Computed values

[r²SCAN+rVV10] Fm-3m CaO(100) on Fm-3m SrSe(100), fit 2: ideal work of separation = 0.432 J/m2, smallest cross-interface atomic separation = 2.60 Å, interface dipole potential step ΔV = -0.861 eV
[HSE06 + spin-orbit coupling] In0.3125Ga0.6875P/Zn0.75Cd0.25Se on Ge(110): Ev(In₀.₃₁₂₅Ga₀.₆₈₇₅P) - Ev(Zn₀.₇₅Cd₀.₂₅Se) = 0.387 eV, calculated energy gap of In₀.₃₁₂₅Ga₀.₆₈₇₅P = 1.93 eV, calculated energy gap of Zn₀.₇₅Cd₀.₂₅Se = 1.98 eV